Calculated properties

We ran DFT-r2SCAN on substitutional tantalum on the aluminum site in Ga3AlP4 (P-43m) (chemically ordered alloy) and found that its distance from the Ta atom to its nearest neighbour, P (charge +1) is 2.42 Å, its displacement of the Ta atom from the lattice site (charge +1) is 0.01 Å, its distance from the Ta atom to its nearest neighbour, P (charge 0) is 2.44 Å and its displacement of the Ta atom from the lattice site (charge 0) is 0.01 Å.